HSE06 hybrid DFT run on Cu2NaS4Sb (I-42m) finished: volume = 22.0 Å³/atom
a learned potential, on a structure that the potential relaxed and DFT didn't run on SbSr (R3m) finished: volume by a learned potential, on a structure that it relaxed and DFT didn't = 37.20 Å³ per atom, formation energy by a learned potential, on a structure that it relaxed and DFT didn't = -0.995 eV per atom, energy above rivals by a learned potential, on a structure that it relaxed and DFT didn't = 125 meV per atom
r2SCAN meta-GGA run on Li2Pd2Sn (R3m) finished: volume = 15.3 Å³/atom
GGA-PBEsol run on CoRh (P4/nmm) finished: magnetic moment = 0.00 μB/atom
r2SCAN+rVV10 run on Bi2C4K (P2_1/m) finished: density = 5.51 g/cm³, energy above competing phases = 82 meV/atom, cohesive energy = 5.34 eV/atom, states at Fermi level = 0.26 per eV per atom
r2SCAN meta-GGA run on InLuPt (Pnma) finished: formation energy = -1.06 eV/atom
r2SCAN meta-GGA run on CoCsF6K (F-43m) finished: volume = 17.6 Å³/atom
r2SCAN+D4 run on O3SbSc (R-3) finished: share of Sb s in the valence edge = 21 %
a test of r2SCAN's magnetic order (no splitting calculated) run on LiLa2RhO6 (P21/c) finished: mean altermagnetic splitting in HSE06 = 0.000 eV
HSE06 hybrid DFT run on O3TlV (Pnma) finished: computed least direct gap = 4.11 eV
r2SCAN meta-GGA run on HfMgO3 (R-3) finished: volume = 11.5 Å³/atom
r2SCAN+rVV10 run on RbCoCl3 (P4/mmm) finished: magnetic moment = 0.00 μB/atom